Formula  Space group  Case  Theory  Remark  Result
O-covered Mo(110) (0.50 ML, threefold sites, 2×1)  -  N atom (bonded to 2 C and Hf) of intact adsorbed HfCp(NMe2)3, adsorbate coverage of 0.89 per nm²  RPBE ΔSCF on r²SCAN+rVV10 geometries  not checked against measurements; at best metastable, as a reacted form is lower; the hole is probably overscreened in this small cell  core-level N 1s binding-energy shift (relative to N bonded to 2 C and Hf in gaseous HfCp(NMe2)3, a mean over 3 such atoms, after adding the adsorbate-free surface's work function) -0.05 eV
β-Ga2O3  C2/m  Ta(Ga) center, charge +1, spin 1/2, on the Ga site with 6 O at a mean 2.00 Å, about Cs symmetry, nucleus: O with 4 Ga at 1.87 to 2.09 Å, 3.66 Å from the atom with the most spin, mean of 2 alike  r²SCAN on HSE06 geometries  sensitive to the k-mesh  eQV_zz/h at the ¹⁷O nucleus -2.31 MHz; ∫(ρ↑ − ρ↓) dV over the atom's Voronoi cell 0.005 electrons
corundum (Al2O3)  -  (Hf(Al)–O(i)) defect complex, charge 0, spin 1/2, about C1 symmetry, nucleus: Al with 6 O at 1.83 to 2.03 Å, 1.91 Å from the atom with the most spin  r²SCAN on HSE06 geometries  this charge is never the stable one  aluminum-27 nuclear quadrupole coupling eQV_zz/h 4.63 MHz; ∫(ρ↑ − ρ↓) dV over the atom's Voronoi cell -0.004 electrons
amorphous Ga-Zn-O with Ga:Zn = 1:5  -  metal atom (of those within 4 Å) whose 1s level changes most at interstitial H (charge +1)  DFT (r2SCAN)  such values missed their lab check; a learned potential made the glass; some sites include a lasting rearrangement of the glass  magnitude of the ⁶⁷Zn quadrupole coupling constant C_Q, averaged over 22 sites where the metal is Zn 24.9 MHz; min abs(C_Q) of ⁶⁷Zn over 22 sites where the atom is Zn 12.4 MHz; highest absolute value of C_Q(⁶⁷Zn) across 22 Zn-occupied sites 49.7 MHz; 1σ scatter of absolute ⁶⁷Zn C_Q values over 22 sites occupied by Zn 9.0 MHz; mean absolute ⁷¹Ga quadrupolar coupling constant C_Q over 6 sites where that atom is Ga 17.9 MHz; magnitude of the weakest ⁷¹Ga NMR quadrupolar coupling C_Q among 6 such Ga sites 14.0 MHz
rearranged F-containing amorphous HfO2 after replacement of 1.7 O/nm² with 2 F each  -  cell area 1.20 nm²  r²SCAN+rVV10  a rebuilt layer, which a real surface needn't reach; from a provisional projection; one patch of a glass that a learned potential made  mean ICOHP per F-Hf bond, added F with 2 Hf neighbors -4.00 eV; ⟨ICOBI⟩(F–Hf), added F, CN_Hf = 2 0.41
an O vacancy near the interface of amorphous Al2O3 on monolayer MoS2  -  1.5 Å into the amorphous Al2O3 from interface 1, at a site bonded to 3 Al, Fermi level at the VBM of monolayer MoS2, against O2 molecules  HISS  one site in one model; includes a wider rearrangement of the stack; not converged with the cell's size; a lower structure may be missing; not checked against measurements  E_form(q = +2) 0.29 eV
Sc-doped rutile TiO2 with 2 Sc replacing Ti and 1 O vacancy per 24 formula units  -  most stable of the configurations tested, unstressed P1 structure, axes as in ideal rutile with a ≤ b  r²SCAN+rVV10  not checked against measurements  lattice parameter a 4.601 angstrom; unit cell parameter b 4.602 angstrom; c-axis lattice constant 2.984 angstrom; volume per formula unit 31.58 Å³; largest absolute difference between a cell angle and 90° 1.1 deg
amorphous In-Ga-Zn oxide (In:Ga:Zn = 3:2:1)  -  O atom (bonded to 3 In and 1 Ga at 1.97 to 2.15 Å), defect-free, quenched sample 3  HSE06 on r²SCAN geometries  such values missed their lab check; a learned potential made the glass; the sign means little, as η is near 1  nuclear quadrupole coupling constant C_Q of ¹⁷O 0.73 MHz
Ta on the Hf site with a neighbouring S vacancy in a free-standing 1T-HfS2 monolayer  -  -  hybrid DFT (HSE06)  such sites, shapes and spins missed their lab check  M_tot (spin only, q = 0) 3 Bohr magnetons; shortest Ta–S interatomic distance at charge 0 2.36 angstrom; Ta Bader charge, charge state 0 1.74 e; shortest Ta–S interatomic distance at charge -1 2.36 angstrom; Ta Bader charge, charge state -1 1.64 e; M_tot (spin only, q = -2) 3 Bohr magnetons
amorphous In-Zn oxide (In:Zn = 2:1)  -  O atom (of those within 4 Å) whose 1s level changes most at an O vacancy holding one H (charge +1)  HSE06 on r²SCAN geometries  such values missed their lab check; a learned potential made the glass; some sites aren't minima in HSE06; some sites include a lasting rearrangement of the glass  ¹⁷O NMR quadrupolar coupling magnitude abs(C_Q), averaged over 24 sites 3.05 MHz; smallest absolute ¹⁷O quadrupole coupling constant C_Q among 24 sites 0.61 MHz; highest absolute value of C_Q(¹⁷O) across 24 sites 5.77 MHz; variability (1 SD) in the magnitude of the ¹⁷O QCC (C_Q) across 24 sites 1.41 MHz; average of abs(C_Q) for oxygen-17 over the 6 sites where it is bound to 3 In 4.72 MHz; 6-site mean of the magnitude of C_Q = eQV_zz/h for O-17 bound to 3 In and 1 Zn 2.27 MHz
amorphous In-Ga oxide (In:Ga = 1:5)  -  Ga atom (bonded to 4 O; to 5 O without the defect; 3.10 Å from the defect) at interstitial H (charge -1; as a hydroxyl; nearest metals Ga at 2.3 Å, Ga at 2.6 Å, In at 2.7 Å, Ga at 2.8 Å and Ga at 3.1 Å)  DFT (r2SCAN)  such values missed their lab check; a learned potential made the glass; metals trap two of the electrons, and in HSE06 such forms are almost never as stable as charge +1  NQCC C_Q for Ga-71 18.1 MHz; electric field gradient asymmetry parameter 0.53
the gas-phase protolysis ScCp2Cl + HI → ScCp2I + HCl  -  -  collision-limit rate theory on PW6B95-D3(BJ)//ωB97X-D3(BJ)  the same calculation in ωB97M-V missed its lab check on rates; no saddle was found, and the real rate may be far lower  log10 k∞ at 100 °C (upper limit, k∞ in cm³ molecule⁻¹ s⁻¹) -10.0; log10 k∞ at 200 °C (upper limit, k∞ in cm³ molecule⁻¹ s⁻¹) -10.0; log10 k∞ at 300 °C (upper limit, k∞ in cm³ molecule⁻¹ s⁻¹) -9.9; log10 k∞ at 400 °C (upper limit, k∞ in cm³ molecule⁻¹ s⁻¹) -9.9